{"compound": "hexagonal WAl5", "space_group": "#182", "system": "off-center substitutional Cl at the Al site, Al sublattice, 6g sites", "method": "r2SCAN + defect scattering theory", "remark": "not checked against measurements; only the initial slope, as a whole at.% may add far less", "Tr(Δρ_0)/(3c) (c → 0) [μΩ cm per at.%]": 26.7, "Δρ_0,a/c in the dilute limit [μΩ cm per at.%]": 26.5, "c-axis residual resistivity per atomic percent in the dilute limit [μΩ cm per at.%]": 27.1}
{"compound": "CuAl", "space_group": "C2/m, monoclinic", "system": "magnesium replacing copper (Mg_Cu), Cu 2a site, β = 125°", "method": "PBEsol + defect scattering theory", "remark": "not checked against measurements; may not be converged with the cell's size", "Tr(Δρ_0)/(3c) (c → 0) [μΩ cm per at.%]": 2.42}
{"compound": "Al3Sc", "space_group": "Pm-3m", "system": "Mo on Sc's site", "method": "LAK + defect scattering theory", "remark": "not checked against measurements", "specific residual resistivity (dilute limit) [μΩ cm per at.%]": 14.5}
{"compound": "Mo", "space_group": "Im-3m, cubic", "system": "cadmium at a substitutional site (Cd_Mo)", "method": "RPBE + defect scattering theory", "specific residual resistivity (dilute limit) [μΩ cm per at.%]": 5.80}
{"compound": "AuAl", "space_group": "P21/m", "system": "off-center O on Au's site, the 2e Au site whose nearest neighbor is Al at 2.59 Å, cell with β = 92°", "method": "RPBE + defect scattering theory", "remark": "not checked against measurements", "Tr(Δρ_0)/(3c) (c → 0) [μΩ cm per at.%]": 18.0}
{"compound": "Os2Al3", "space_group": "I4/mmm", "system": "Os vacancy", "method": "PBEsol + defect scattering theory", "remark": "not checked against measurements; spin-orbit coupling would change it", "Tr(Δρ_0)/(3c) (c → 0) [μΩ cm per at.%]": 30.5}
{"compound": "TiSi2", "space_group": "Cmcm", "system": "interstitial H", "method": "RPBE + defect scattering theory", "remark": "not checked against measurements", "Tr(Δρ_0)/(3c) (c → 0) [μΩ cm per at.%]": 3.59}
{"compound": "OsSi", "space_group": "Pm-3m, cubic", "system": "off-center O_Os", "method": "r2SCAN + defect scattering theory", "remark": "not checked against measurements; may not be converged with the cell's size; spin-orbit coupling would change it", "specific residual resistivity (dilute limit) [μΩ cm per at.%]": 11.1}
{"compound": "HfSi", "space_group": "Pnma", "system": "off-center N on Si's site", "method": "r2SCAN + defect scattering theory", "remark": "not checked against measurements; only the initial slope, as a whole at.% may add far less; spin-orbit coupling would change it", "Tr(Δρ_0)/(3c) (c → 0) [μΩ cm per at.%]": 39.8, "Δρ_0,a/c in the dilute limit [μΩ cm per at.%]": 42.1, "Δρ_0,b/c in the dilute limit [μΩ cm per at.%]": 35.2, "c-axis residual resistivity per atomic percent in the dilute limit [μΩ cm per at.%]": 42.2}
{"compound": "OsAl", "space_group": "Pm-3m, cubic", "system": "carbon interstitial defect (C_i)", "method": "RPBE + defect scattering theory", "remark": "not checked against measurements; spin-orbit coupling would change it", "specific residual resistivity (dilute limit) [μΩ cm per at.%]": 3.65}
{"compound": "ScAl", "space_group": "Pm-3m, cubic", "system": "scandium self-interstitial (Sc_i), displacing one Al atom from its lattice site", "method": "PBEsol + defect scattering theory", "remark": "not checked against measurements; may not be converged with the cell's size; less reliable, as a host atom has left its site; may depend on the cell's size; it's magnetic in only some functionals", "specific residual resistivity (dilute limit) [μΩ cm per at.%]": 47.7}
{"compound": "W", "space_group": "Im-3m, cubic", "system": "antimony at a substitutional site (Sb_W)", "method": "PBEsol + defect scattering theory", "remark": "spin-orbit coupling would change it", "specific residual resistivity (dilute limit) [μΩ cm per at.%]": 7.75}